LDA run on rutile GeO2 in P42/mnm finished: E − E(Pa-3) = -196.2 meV per atom